Task: estimate the r2SCAN on HSE06 geometries result for the magnesium-vacancy pair (Mg_Al–V_Al) in wurtzite AlN (P6₃mc) (charge -1, spin 3/2, about Cs symmetry, nucleus: Mg with 4 N at 2.00 to 2.03 Å, part of the defect, 2.02 Å from the atom with the most spin) (remark: the isotropic part lacks core polarization).
Answer: isotropic part of the ²⁵Mg hyperfine tensor 1.02 MHz and anisotropic ²⁵Mg hyperfine coupling constant b (A∥ = a + 2b) -0.14 MHz